DFT results

orthorhombic Lu₂FeNi₃B₄C₂ [#21] by DFT-PBE (remark: doubtful: it includes the strain energy of another functional's geometry) => enthalpy of mixing ΔH_mix from the I4/mmm end members LuNi₂B₂C and LuFe₂B₂C -13.10 meV atom⁻¹